Computed values

At the HSE06 ΔSCF on r²SCAN geometries level, a hydroxyl's O at interstitial H (charge +1) in non-crystalline Ga-Zn oxide of metal composition Ga:Zn = 5:1 (remark: a learned potential made the glass; without the cell's charged background, about 0.2 eV higher per unit of positive charge; some sites include a lasting rearrangement of the glass) shows an O 1s XPS binding-energy shift from the element's mean in the defect-free film (8-site average) of 1.29 eV, a minimum ΔE$_B$(O 1s) over 8 sites, referenced to the mean for O in the defect-free film of 0.75 eV and an O 1s core-level shift (CLS) from the mean O 1s BE of the defect-free film, maximum across 8 sites of 1.76 eV. According to harmonic transition-state theory on rev-vdW-DF2, H abstraction from adsorbed BH$_2$OC(CH$_3$)(CHC(CH$_3$)(O)), giving BHOC(CH$_3$)(CHC(CH$_3$)(O))* + H*, on Cu(111) (remark: this method missed its lab check on barriers) has a log10 of the forward rate constant in s⁻¹ at 200 °C of 7.8, a log10 of the forward rate constant in s⁻¹ at 300 °C of 8.7, a log10 of the forward rate constant in s⁻¹ at 400 °C of 9.4, a log10 of the site-normalized backward rate constant in s⁻¹ at unit coverages, 300 °C of 10.2 and a log10 of the fraction of gas-phase collisions with the surface that lead to reaction at 300 °C of -7.2. At the scalar-relativistic LDA level, the manganese–selenium neutral-atom pair in isolation (pair energy minus the sum of the isolated-atom energies, lowest state found) (remark: not checked against measurements) shows a pair potential V(r) at r = 2 Å of -4.084 eV. At the r²SCAN+rVV10 on rescaled rev-vdW-DF2 geometries level, W in place of one Rh atom 4.3 Å below the Al/Rh-terminated RhAl(110) surface (remark: the same calculation in rev-vdW-DF2 missed its lab check on pure metals) shows an energy to replace one rhodium atom with tungsten using the elemental solids as reservoirs of 3.72 eV.